Crystal, Space group, Functional, Result
SrCu₂F₆, "Pbcn, orthorhombic", DFT-r2SCAN, formation energy per atom -2.63 eV/atom
ZrAu₂AsP, "Pmmn, orthorhombic", r2SCAN+rVV10, volume 17.7 Å^3/atom
UCo₅, "R3̄m, rhombohedral", DFT-r2SCAN, density ρ 11.23 g/cm^3; signed distance to the hull of all other phases (positive above) 35 meV/atom; cohesive energy of the solid 4.87 eV/atom; Fermi-level density of states 0.85 per eV per atom
BiGaO₃, "Cm, monoclinic", DFT-HSE06, calculated bandgap energy 3.34 eV
ScSiCN(112̄0) slab, "P6₃mc, hexagonal", DFT-r2SCAN, surface energy per unit area 2.09 J/m2
YBiCo₂Se₅, "P2₁/m, monoclinic", r2SCAN+U+rVV10, density ρ 5.63 g/cm^3
Cs4Cu4MgCoAlF24, P2/m, r2SCAN+U, volume 15.2 Å^3/atom
Al₂ZrO₅, "P1̄, triclinic", DFT-r2SCAN, calculated min. direct gap 4.20 eV